cyclo[C(C)CCHCHCHCH]* → CCHCHCHCHCC* on Ru(10-15)
functional: r2SCAN+rVV10//rev-vdW-DF2
remark: the same calculation in rev-vdW-DF2 missed its lab check
forward activation barrier from the adsorbed reactant: 0.84 eV